Simulation summary

We ran RPBE on the (001) surface of orthorhombic PtGa (Pnma, no. 62) and found that its RPBE Ead(CO) is -0.36 eV. We ran r2SCAN+rVV10 on BaLa12 (P-3) and found that its magnetic moment per atom is 0.0 μ_B/atom. We ran r2SCAN+rVV10 on Sr4Cd2As2Se3 (P-3m1) and found that its computed band gap Eg is 1.3 eV. When the (100) surface of orthorhombic Mg₂CdS₃ (Cmc2₁, no. 36) is calculated with r2SCAN meta-GGA, the surface formation energy is 0.6 J/m2. We ran r2SCAN meta-GGA on tetragonal ScMgSbTe (P4/mmm, no. 123) and found that its cell volume per atom is 26 Å³/atom. When orthorhombic TlHgGe₂O₇ (Imma, no. 74) is calculated with r2SCAN meta-GGA, the magnetic moment per atom is 0.1 μ_B/atom. We ran r2SCAN meta-GGA on orthorhombic Ru₄Al₃Ge (Pmmm, no. 47) and found that its cell volume per atom is 13 Å³/atom. We ran r2SCAN+rVV10 on monoclinic AlWO₄ (C2/m, no. 12) and found that its magnetic moment per atom is 0.0 μ_B/atom.